r2SCAN on HSE06 geometries run on polar orthorhombic hafnium(IV) oxide [Pca2₁, #29], F replacing O complexed with La replacing Hf, charge -1, spin 1/2, on the O site with 3 Hf at a mean 2.10 Å, about C1 symmetry, nucleus: Hf with 7 O at 2.03 to 2.26 Å, 5.74 Å from the atom with the most spin (remark: hardly checked against measurements for such a metal; this charge is never the stable one; the electron may be partly the host's own; the orbital term is left out, and may be large; the isotropic part lacks core polarization) finished: isotropic hyperfine coupling constant of ¹⁷⁷Hf = 14.6 MHz, axial part (A∥ − A_iso)/2 of the ¹⁷⁷Hf hyperfine tensor = 0.38 MHz